Calculated properties

1. bare rutile SnO2(110), ordered monolayer of the carboxylic acid C7H6O2 (R-COOH → RCOO* + H*, R = phenyl, H* on a surface anion), 4.66 molecules per nm², 2 per cell: rev-vdW-DF2 (remark: sensitive to the slab's thickness) mean count of surface attachment bonds 1 per molecule, mean bonding distance between oxygen in the molecule and tin in the surface 2.10 Å
2. gas-phase dissociation SbH(iPr)2 → SbH(iPr) + iPr: CCSD(T)//ωB97X-D3(BJ) (remark: not checked against measurements) BDE at 0 K 2.21 eV
3. amorphous Ga-Zn mixed oxide with a molar Ga-to-Zn ratio of 1:1, Ga atom (bonded to 4 O; 3.57 Å from the defect) at an O vacancy (charge 0; the missing O was bonded to 1 Ga and 3 Zn; nearest metals Zn at 1.4 Å, Zn at 1.8 Å, Zn at 2.1 Å, Ga at 2.2 Å and Ga at 3.5 Å): DFT (r2SCAN) (remark: not checked against measurements; a learned potential made the glass; with the core hole its sign may differ) Ga 1s binding energy shift in the initial-state approximation, relative to the Ga mean in the pristine film 0.06 eV, initial-state Ga 1s core-level shift (CLS) from the same atom's binding energy in the pristine structure -0.08 eV
4. (111) face of bare iridium, ordered monolayer of the thiol C12H10S (R-SH → RS* + ½ H2, R = biphenyl-4-yl), grafting density 4.49 molecules/nm², 2 per simulation cell: BEEF-vdW on rev-vdW-DF2 geometries (remark: this kind of calculation missed its lab check; such changes were mostly too negative) coating-induced work function change -2.01 eV
5. ordered Hf0.5Zr0.5O2 (No. 7), (W_Hf + Si_Hf) complex, polar orthorhombic phase, Hf and Zr in alternate (001) planes, charge +1, spin 1/2, about C1 symmetry, nucleus: W with 7 O at 1.87 to 2.36 Å, part of the defect and with the most spin: DD-PBE0 on HSE06 geometries Voronoi atomic spin population ρ 0.743 electrons
6. 4H-silicon carbide, (N_i + S_C) complex, at the h site of C, total magnetic moment 1 μ_B for q = 0 and 0 μ_B for q = -1, metastable configuration for q = -1: r2SCAN + one-dimensional multiphonon theory with HSE06 coupling (remark: one charge is never the lowest (negative U); one charge would lose its carrier to a band; such values missed their lab check badly, and real capture can be far faster) electron capture cross section by direct multiphonon emission at 300 K for the defect in charge state 0 1.6e-16 cm²
7. amorphous Ga-Zn mixed oxide with a molar Ga-to-Zn ratio of 5:1, O atom (bonded to 2 Ga and 1 Zn at 1.82 to 2.00 Å) (the lower in coupling of 2 such), defect-free, melt-quenched sample 8: HSE06 on r2SCAN geometries (remark: such values missed their lab check; a learned potential made the glass) nuclear quadrupole coupling constant C_Q of ¹⁷O 5.50 MHz
8. amorphous In-Ga mixed oxide with a molar In-to-Ga ratio of 1:5, O atom (bonded to 3 Ga; to 1 In and 2 Ga without the defect; 3.83 Å from the defect) at an O vacancy holding one H (charge -1; as H on metal; the missing O was bonded to 1 In and 2 Ga; nearest metals In at 1.8 Å, Ga at 2.0 Å, Ga at 2.2 Å, Ga at 3.3 Å and Ga at 3.5 Å): DFT (r2SCAN) (remark: such values missed their lab check; a learned potential made the glass; metals trap two of the electrons, and in HSE06 such forms are almost never as stable as charge +1) nuclear quadrupole coupling constant C_Q of ¹⁷O 5.48 MHz, asymmetry parameter η of the electric field gradient tensor 0.30